Simulation summary

orthorhombic NbWS3Te (space group Pmm2), Al incorporated on the W sublattice (Al_W) (10-fold site), 1-in-4 replacement; DFT-HSE06; near-Fermi-level density of states (DOS, window half-width ≈ 0.4 eV): 0.260 states/eV per atom
Ta3MoSi2 (space group Fmm2), neutral H interstitial, 36-atom cell; DFT-HSE06; near-Fermi-level density of states (DOS, window half-width ≈ 0.4 eV): 0.502 states/eV per atom
tetragonal Sr2PtNSb (space group P4/mmm), Y incorporated on the Sr sublattice (Y_Sr), 1-in-12 replacement; DFT-HSE06; near-Fermi-level density of states (DOS, window half-width ≈ 0.4 eV): 0.241 states/eV per atom
monoclinic HfNb2C2 (space group C2/m), vanadium incorporated on the Nb sublattice, 1-in-14 replacement; r2SCAN+rVV10+SOC; near-Fermi-level density of states (DOS, window half-width ≈ 0.4 eV): 0.318 states/eV per atom
orthorhombic MgVGaO4 (space group Imma), Mn incorporated on the vanadium sublattice (Mn_V), 1-in-4 replacement; optPBE-vdW; near-Fermi-level density of states (DOS, window half-width ≈ 0.4 eV): 0.332 states/eV per atom; spin polarization near E_F: 95.24 %; net spin magnetisation per cell: 9.997 μB; largest single-site spin moment (m_max): 3.828 μB
tetragonal Pd2AuAl (space group P4/mmm), Li incorporated on the Pd sublattice (Li_Pd), 1-in-16 replacement; DFT-HSE06; near-Fermi-level density of states (DOS, window half-width ≈ 0.4 eV): 0.261 states/eV per atom
hexagonal VNiGa (space group P6_3/mmc), neutral missing Ga atom (Va_Ga), periodic cell with 36 atoms; DFT-r2SCAN; near-Fermi-level density of states (DOS, window half-width ≈ 0.4 eV): 0.887 states/eV per atom
tetragonal ordered Al0.5Ga0.5P0.5As0.5 (space group I-4m2); WC; near-Fermi-level density of states (DOS, window half-width ≈ 0.4 eV): 0.443 states/eV per atom
trigonal ordered NbS0.5Se0.5Te (space group P3m1), neutral missing Se atom (v_Se), periodic cell with 24 atoms; r2SCAN-L (remark: doubtful: the cells may differ in a second way, such as a distortion that only some of them made, so their differences needn't come from the stated change); near-Fermi-level density of states (DOS, window half-width ≈ 0.4 eV): 0.537 states/eV per atom
orthorhombic V2FeGa (space group Ama2); HSEsol; near-Fermi-level density of states (DOS, window half-width ≈ 0.4 eV): 0.452 states/eV per atom
cubic Pd3In (space group Pm-3m), Lu incorporated on the In sublattice (Lu_In), 1-in-8 replacement; WC; near-Fermi-level density of states (DOS, window half-width ≈ 0.4 eV): 0.747 states/eV per atom
cubic Mo6PtGa (space group Pm-3), neutral antisite Mo on the Ga sublattice (Mo_Ga), periodic cell with 32 atoms; DFT-r2SCAN; near-Fermi-level density of states (DOS, window half-width ≈ 0.4 eV): 0.681 states/eV per atom